Computed values

compound, functional, remark, relative energy of the surface-bond-cleaving geometry versus the lowest-lying intact geometry [eV]
a 3-atom Ru cluster on α-cristobalite SiO2(101) with 4.9 NH2 per nm², r2SCAN+rVV10, "the surface is metastable, as it has a lower form; this method missed its lab check; reactions weren't searched for, so a lower one may exist", -0.43